Calculations on orthorhombic ordered In0.5Ga0.5As0.5Sb0.5 (space group Pmm2) with DFT (r2SCAN) yield a volume of 28.7 Å³ per atom.
Calculations on trigonal Hg3Se2Te (space group P3m1) with DFT (PBEsol) yield an energy of formation of -0.16 eV per atom.
With DFT (PBEsol), we obtain for Ga3N2As (space group I-4m2) an energy of formation of -0.25 eV per atom.
Calculations on tetragonal CoLa2O4 (space group I4/mmm) with PET-OMat-S (machine-learned potential) (remark: without LO-TO splitting) yield a top optical phonon of 648 cm⁻¹.
With DFT (PBEsol), we obtain for HfTaNbN3 (space group Imm2) (at 16 GPa) a lattice constant a of 3.061 Å, a lattice constant b of 4.339 Å, a lattice constant c of 9.317 Å, a density of 13.27 g/cm³ and a mean distance to the nearest neighbour of 2.155 Å.
Calculations on orthorhombic aluminum orthotantalate (space group Cmmm) (under biaxial strain of +2% in the (100) plane, other dimensions fixed) with DFT (PBE) yield a calculated smallest direct gap of 1.970 eV.
Calculations on cubic platinum monosilicide (space group F-43m) with SevenNet-l3i5 (machine-learned potential) yield a shear modulus (Hill average) of 4.36 GPa, a Young's modulus (Hill average) of 12.89 GPa and an energy relative to the Pnma structure of 249.3 meV/atom.
Calculations on Ni4GeSi3 (space group R3) with DFT-LDA yield a volume of 11.3 Å³ per atom.
Calculations on Ga8As5Sb3 (space group Cm) with PET-OMAD-S (machine-learned potential) yield a lowest optical phonon at the zone centre (negative if imaginary) of 46.11 cm⁻¹.
Calculations on trigonal MoNbS8W2 (space group P3m1) (-0.5% biaxial strain parallel to (0001)) with rev-vdW-DF2 yield a volume of 18.1 Å³ per atom.
With DFT (PBE), we obtain for orthorhombic TaW6 (space group Fmmm) (+2% biaxial strain parallel to (010)) a density of states within about 0.2 eV of the Fermi level of 0.397 states/eV per atom, an energy relative to the unstrained cell of 17.91 meV/atom and a mean in-plane stress, positive in tension of 8.877 GPa.
With PET-OMat-S (machine-learned potential), we obtain for orthorhombic Ge2PdPt5Si (space group Amm2) an energy of formation of -0.50 eV per atom.